Within r2SCAN ΔSCF on r2SCAN+rVV10 geometries, a surface Hf atom (bonded to 6 O and H; 1.6 Å below the adsorbate-free surface's top heavy atom) beside intact adsorbed SiHMe3 on hydroxylated monoclinic HfO2(-111), with 2.3 terminal OH and 2.3 bridging OH per nm² (coverage 0.76 per nm²) (remark: its lab check passed, but had no case like this; its calibration, in a metal, may not carry over; less sure for a transition metal in a compound) is found to have a core-level Hf 4f7/2 binding energy (from the vacuum level of the adsorbate-free surface, calibrated to one measured line) of 21.52 eV.